Computed values

Q: What does LAK on r2SCAN geometries give for a Zn atom (bonded to 4 O; to 5 O without the defect; 2.06 Å from the defect) at an O vacancy (charge 0; the missing O was bonded to 2 In and 2 Zn; nearest metals Zn at 1.8 Å, In at 1.9 Å, Zn at 2.1 Å, In at 2.4 Å and Ga at 3.4 Å) in amorphous In-Ga-Zn oxide (In:Ga:Zn = 4:2:3) (remark: such values missed their lab check; a learned potential made the glass)?
A: The C_Q(⁶⁷Zn) is 24.5 MHz.

Task: estimate the hybrid DFT (HSE06) result for O-vacancy defect near the interface between HfO$_2$ and GaAs(110) (4.2 Å into the amorphous HfO2 from interface 1, the upper (110) face of GaAs against HfO2, at a site bonded to 4 Hf, Fermi level at the VBM of GaAs, against O2 molecules) (remark: one site in one model; not converged with the cell's size; not checked against measurements).
Answer: defect formation energy in charge state +1 6.09 eV

Task: estimate the optB86b-vdW on r2SCAN geometries result for sodium diffusion via vacancies in cubic RhAl (Pm$\bar{3}$m) (on the Rh sublattice, in a pair with one Rh vacancy) (remark: the same calculation in r2SCAN missed its lab check; an upper bound).
Answer: diffusion activation energy at constant vacancy concentration 3.20 eV

Task: estimate the ωB97M-V/SMD//B3LYP-D4 result for the aqueous oxidation of the Si-H bond of Si-H at a corner of a ten-atom cage cut from silicon and capped with H, as on a (111) face (a cluster model of silicon) by H2O2 with HCl (3 further explicit waters, etchant at 1 mol/L, its parts already together, one-step oxidation) (remark: this method missed its lab check; B3LYP-D4 and ωB97M-V disagree, so the saddle may be misplaced; probably too high, as this functional overestimates saddles with a long O-O bond).
Answer: overall free-energy barrier ΔG‡ (25 °C, largest climb from the reactants or any earlier minimum) 139.8 kJ/mol and log10 of the Eyring rate constant per bond (s⁻¹) at 25 °C and 1 M preassociated etchant -11.7